formula	system	functional	remark	result
(-111) face of monoclinic-phase HfO2 hydroxylated to 2.3 terminal and 2.3 bridging OH nm⁻² with 2.3 coadsorbed H2O nm⁻²	N atom (in C4H12NSi; bonded to 2 C and Si, and to Hf of the surface) of the adsorbed product of the step O-H* + SiH2(NEt2)2 → O-SiH2(NEt2)* + HNEt2, coverage 0.76 per nm²	HSE06 ΔSCF on r²SCAN+rVV10 geometries	not checked against measurements; the product may have lower forms	core-level N 1s binding-energy shift (relative to N bonded to 2 C and Si in gaseous SiH2(NEt2)2) 0.03 eV
Si(100)-(2×1):H with H–Si–Si–H dimers	N atom (in a molecule with no bond to the surface; bonded to 2 C and Ta; N-C 1.45 Å, N-Ta 1.98 Å) of intact adsorbed Ta(NMe2)5, coverage 0.85 per nm²	HSE06 ΔSCF on r²SCAN+rVV10 geometries	not checked against measurements	core-level N 1s binding-energy shift (relative to N bonded to 2 C and Ta in gaseous Ta(NMe2)5, 1.45, 1.45 and 1.98 Å from its heavy neighbours) -0.68 eV
Si(001)–Si2N2O interface	N atom (bonded to 3 Si at 1.69 to 1.79 Å; 4.5 Å from the defect's centre; 0.7 Å into the amorphous Si2N2O from the interface) at an N vacancy (charge -1; 3.2 Å into the amorphous Si2N2O from the interface) in a stack	PBEsol ΔSCF on HSE06 geometries	atoms' shifts narrowly missed their lab check; one small model of the interface	core-level N 1s binding-energy shift (relative to the mean line inside the amorphous Si2N2O without the defect) -0.59 eV; initial-state part of the N 1s shift (relative to the mean line inside the amorphous Si2N2O without the defect) -0.27 eV; final-state (screening) part of the N 1s shift (relative to the mean line inside the amorphous Si2N2O without the defect) -0.32 eV
surface of dried amorphous SiO2, with exposed Si atoms under strain and 1.4 free OH per square nanometre	N atom (bonded to 2 C and Zr, and to Si of the surface; one of 2 alike) of intact adsorbed Zr(NMe2)4, coverage 0.69 per nm²	PBEsol ΔSCF on r²SCAN+rVV10 geometries	not checked against measurements; one small patch, and a learned potential made the glass; the surface is metastable, as it has a lower form	core-level N 1s binding-energy shift (relative to N bonded to 2 C and Zr in gaseous Zr(NMe2)4) 2.11 eV